* K2LiScI6 (space group I4/m): hybrid DFT (HSE06) computed band gap 3.46 eV
* Z-phase TaCrN (space group P4/nmm): MACE-MPA-0 (machine-learned potential) lowest optical phonon at the zone centre (negative if imaginary) 74.65 cm⁻¹
* Hg2TiSe2S2 (space group Fmm2): DFT (PBEsol) bulk modulus 26 GPa
* Sr2SiO4 (space group P21/m, No. 11): revPBE0 computed smallest direct gap 6.902 eV, shear modulus (Hill average) 22.92 GPa, Young's modulus (Hill average) 61.11 GPa, Poisson's ratio (Hill average) 0.333, longitudinal speed of sound in a polycrystal 4.702 km/s, transverse speed of sound in a polycrystal 2.352 km/s